DFT results

transition-state theory on r²SCAN+rVV10 (no better than guessing on published processes) run on amorphous Si3N4 bearing 4.3 NH2 and 4.3 NH nm⁻² compared with amorphous SiO2 bearing 4.1 OH nm⁻², initial uptake of Mo(C6H6)2 with no inhibitor, gas-phase precursor at a pressure of 10 Pa (remark: this method missed its lab check on sticking probabilities; first steps on ideal surfaces, not a film's selectivity; one patch of a glass that a learned potential made; the limits are for a further step that takes 1 s or no time; the slab has a lower form; this approach missed its lab check on selectivity; uptake on Si3N4 may be too low; uptake on SiO2 may be too low) finished: lower limit of log10 of the uptake rate on Si3N4 over that on SiO2 (150 °C) = -16.1, lower limit of log10 of the uptake rate on Si3N4 over that on SiO2 (250 °C) = -13.0, lower limit of log10 of the uptake rate on Si3N4 over that on SiO2 (350 °C) = -10.9, upper limit of log10 of the uptake rate on Si3N4 over that on SiO2 (150 °C) = -9.4, upper limit of log10 of the uptake rate on Si3N4 over that on SiO2 (250 °C) = -5.2, upper limit of log10 of the uptake rate on Si3N4 over that on SiO2 (350 °C) = -2.2